Within r2SCAN meta-GGA, Sr₄O₂I₃Br [Cm] (remark: doubtful) is found to have a harmonic mean of the directional hole effective masses of 1.226 m0.

Hf₂TiSe₄S₂ [C2/m] was studied in r2SCAN+D3(BJ) (remark: doubtful: the cell and its end members may not have kept one structure), where its mixing energy relative to Hf₂TiS₆ and Hf₂TiSe₆ in the C2/m structure equals -4.099 meV atom⁻¹.